silver form of boron-substituted FER-type silica with 4 Ge | r2SCAN-D4 | binding of CO: 106 kJ/mol | binding of CO2: 54.3 kJ/mol | density: 2.43 g/cm³ | largest sphere that passes: 3.2 Å